{"formula": "K2CaP4O12", "sg": "I-4", "xc": "r2SCAN + spin-orbit coupling", "valence spin splitting [meV]": 10, "conduction spin splitting [meV]": 0.00}
{"formula": "tetragonal Zr₃Pd₄Sb₄", "sg": "I4̄2m, tetragonal", "xc": "r2SCAN + spin-orbit coupling", "valence spin splitting [meV]": 0.00, "valence spin splitting coefficient α [eV Å]": 0.08, "conduction spin splitting [meV]": 0.00, "conduction spin splitting coefficient α [eV Å]": 0.08}
{"formula": "trigonal TlAgCeBr₆", "sg": "P3̄1c, trigonal", "xc": "r2SCAN + spin-orbit coupling", "valence spin splitting [meV]": 0.00, "valence spin splitting coefficient α [eV Å]": 0.00, "conduction spin splitting [meV]": 0.00, "conduction spin splitting coefficient α [eV Å]": 0.00}
{"formula": "K2Rh2GeO6", "sg": "C2/m", "xc": "r2SCAN + spin-orbit coupling", "valence spin splitting [meV]": 0.00, "valence spin splitting coefficient α [eV Å]": 0.00, "conduction spin splitting [meV]": 0.00, "conduction spin splitting coefficient α [eV Å]": 0.00}
{"formula": "monoclinic KHICl", "sg": "Pm, monoclinic", "xc": "r2SCAN + spin-orbit coupling", "valence spin splitting [meV]": 0.00, "valence spin splitting coefficient α [eV Å]": 0.06, "conduction spin splitting [meV]": 0.00}
{"formula": "monoclinic SnTaF₇", "sg": "P2₁/m, monoclinic", "xc": "r2SCAN + spin-orbit coupling", "valence spin splitting [meV]": 0.00, "valence spin splitting coefficient α [eV Å]": 0.00, "conduction spin splitting [meV]": 0.00, "conduction spin splitting coefficient α [eV Å]": 0.00}
{"formula": "C16H24N6O22", "sg": "P-1", "xc": "r2SCAN + spin-orbit coupling", "valence spin splitting [meV]": 0.00, "valence spin splitting coefficient α [eV Å]": 0.00, "conduction spin splitting [meV]": 0.00, "conduction spin splitting coefficient α [eV Å]": 0.00}
{"formula": "TlAgHfS3", "sg": "P21/m", "xc": "r2SCAN + spin-orbit coupling", "valence spin splitting [meV]": 0.00, "valence spin splitting coefficient α [eV Å]": 0.00, "conduction spin splitting [meV]": 0.00, "conduction spin splitting coefficient α [eV Å]": 0.00}
{"formula": "hexagonal K₃ScGe₂O₇", "sg": "P6₃/mmc, hexagonal", "xc": "r2SCAN + spin-orbit coupling", "valence spin splitting [meV]": 0.00, "valence spin splitting coefficient α [eV Å]": 0.00, "conduction spin splitting [meV]": 0.00, "conduction spin splitting coefficient α [eV Å]": 0.00}
{"formula": "monoclinic CsCaVO₄", "sg": "P2₁/m, monoclinic", "xc": "r2SCAN + spin-orbit coupling", "valence spin splitting [meV]": 0.00, "valence spin splitting coefficient α [eV Å]": 0.00, "conduction spin splitting [meV]": 0.00, "conduction spin splitting coefficient α [eV Å]": 0.00}
{"formula": "CsNaBi", "sg": "P-1", "xc": "r2SCAN + spin-orbit coupling", "valence spin splitting [meV]": 0.00, "valence spin splitting coefficient α [eV Å]": 0.00, "conduction spin splitting [meV]": 0.00, "conduction spin splitting coefficient α [eV Å]": 0.00}
{"formula": "tetragonal KAlTe₂", "sg": "I4/mcm, tetragonal", "xc": "r2SCAN + spin-orbit coupling", "valence spin splitting [meV]": 0.00, "valence spin splitting coefficient α [eV Å]": 0.00, "conduction spin splitting [meV]": 0.00, "conduction spin splitting coefficient α [eV Å]": 0.00}
{"formula": "orthorhombic Zr₂O(PO₄)₂", "sg": "Cmce, orthorhombic", "xc": "r2SCAN + spin-orbit coupling", "valence spin splitting [meV]": 0.00, "valence spin splitting coefficient α [eV Å]": 0.00, "conduction spin splitting [meV]": 0.00, "conduction spin splitting coefficient α [eV Å]": 0.00}
{"formula": "C18H15N3O4", "sg": "P-1", "xc": "r2SCAN + spin-orbit coupling", "valence spin splitting [meV]": 0.00, "valence spin splitting coefficient α [eV Å]": 0.00, "conduction spin splitting [meV]": 0.00, "conduction spin splitting coefficient α [eV Å]": 0.00}
{"formula": "cubic Be₄B₆O₁₂Se", "sg": "I4̄3m, cubic", "xc": "r2SCAN + spin-orbit coupling", "valence spin splitting [meV]": 0.00, "conduction spin splitting [meV]": 0.00}
{"formula": "triclinic C₂₆H₃₈N₂", "sg": "P1̄, triclinic", "xc": "r2SCAN + spin-orbit coupling", "valence spin splitting [meV]": 0.00, "valence spin splitting coefficient α [eV Å]": 0.00, "conduction spin splitting [meV]": 0.00, "conduction spin splitting coefficient α [eV Å]": 0.00}
{"formula": "monoclinic YSc₃O₆", "sg": "P2₁/m, monoclinic", "xc": "r2SCAN + spin-orbit coupling", "valence spin splitting [meV]": 0.00, "valence spin splitting coefficient α [eV Å]": 0.00, "conduction spin splitting [meV]": 0.00, "conduction spin splitting coefficient α [eV Å]": 0.00}
{"formula": "monoclinic La₄N₂Te₂S", "sg": "C2/m, monoclinic", "xc": "r2SCAN + spin-orbit coupling", "valence spin splitting [meV]": 0.00, "valence spin splitting coefficient α [eV Å]": 0.00, "conduction spin splitting [meV]": 0.00, "conduction spin splitting coefficient α [eV Å]": 0.00}
{"formula": "orthorhombic Li₃AgBr₄", "sg": "Pmn2₁, orthorhombic", "xc": "r2SCAN + spin-orbit coupling", "valence spin splitting [meV]": 0.00, "conduction spin splitting [meV]": 0.00}
{"formula": "orthorhombic Rb₂CuMgCl₅", "sg": "Cmc2₁, orthorhombic", "xc": "r2SCAN + spin-orbit coupling", "valence spin splitting [meV]": 59, "valence spin splitting coefficient α [eV Å]": 0.42, "conduction spin splitting [meV]": 0.00}
{"formula": "chloromagnesite (MgCl₂)", "xc": "r2SCAN + spin-orbit coupling", "valence spin splitting [meV]": 0.00, "valence spin splitting coefficient α [eV Å]": 0.00, "conduction spin splitting [meV]": 0.00, "conduction spin splitting coefficient α [eV Å]": 0.00}
{"formula": "triclinic SbPS", "sg": "P1, triclinic", "xc": "r2SCAN + spin-orbit coupling", "valence spin splitting [meV]": 100, "conduction spin splitting [meV]": 120}
{"formula": "trigonal RbSrBiBr₆", "sg": "P3̄1c, trigonal", "xc": "r2SCAN + spin-orbit coupling", "valence spin splitting [meV]": 0.00, "valence spin splitting coefficient α [eV Å]": 0.00, "conduction spin splitting [meV]": 0.00, "conduction spin splitting coefficient α [eV Å]": 0.00}
{"formula": "triclinic C₁₄H₈N₂O₆U", "sg": "P1̄, triclinic", "xc": "r2SCAN + spin-orbit coupling", "valence spin splitting [meV]": 0.00, "valence spin splitting coefficient α [eV Å]": 0.00, "conduction spin splitting [meV]": 0.00, "conduction spin splitting coefficient α [eV Å]": 0.00}
{"formula": "rhombohedral PaHS₂", "sg": "R3m, rhombohedral", "xc": "r2SCAN + spin-orbit coupling", "valence spin splitting [meV]": 4, "conduction spin splitting [meV]": 120}
{"formula": "CsKPtSe2", "sg": "Imm2", "xc": "r2SCAN + spin-orbit coupling", "valence spin splitting [meV]": 6, "valence spin splitting coefficient α [eV Å]": 0.14, "conduction spin splitting [meV]": 16}
{"formula": "tetragonal MgCd₂F₆", "sg": "P4₂/mnm, tetragonal", "xc": "r2SCAN + spin-orbit coupling", "valence spin splitting [meV]": 0.00, "valence spin splitting coefficient α [eV Å]": 0.00, "conduction spin splitting [meV]": 0.00, "conduction spin splitting coefficient α [eV Å]": 0.00}
{"formula": "triclinic C₁₁H₉AgClN₃S", "sg": "P1̄, triclinic", "xc": "r2SCAN + spin-orbit coupling", "valence spin splitting [meV]": 0.00, "valence spin splitting coefficient α [eV Å]": 0.00, "conduction spin splitting [meV]": 0.00, "conduction spin splitting coefficient α [eV Å]": 0.00}
{"formula": "monoclinic LiAsBr₄", "sg": "C2/c, monoclinic", "xc": "r2SCAN + spin-orbit coupling", "valence spin splitting [meV]": 0.00, "valence spin splitting coefficient α [eV Å]": 0.00, "conduction spin splitting [meV]": 0.00, "conduction spin splitting coefficient α [eV Å]": 0.00}
{"formula": "tetragonal KAgC₂", "sg": "P4/mmm, tetragonal", "xc": "r2SCAN + spin-orbit coupling", "valence spin splitting [meV]": 0.00, "valence spin splitting coefficient α [eV Å]": 0.00, "conduction spin splitting [meV]": 0.00, "conduction spin splitting coefficient α [eV Å]": 0.00}
{"formula": "NaTa(BO3)2", "sg": "R-3", "xc": "r2SCAN + spin-orbit coupling", "valence spin splitting [meV]": 0.00, "valence spin splitting coefficient α [eV Å]": 0.00, "conduction spin splitting [meV]": 0.00, "conduction spin splitting coefficient α [eV Å]": 0.00}
{"formula": "trigonal GaGeSe₃", "sg": "P3̄1m, trigonal", "xc": "r2SCAN + spin-orbit coupling", "valence spin splitting [meV]": 0.00, "valence spin splitting coefficient α [eV Å]": 0.00, "conduction spin splitting [meV]": 0.00, "conduction spin splitting coefficient α [eV Å]": 0.00}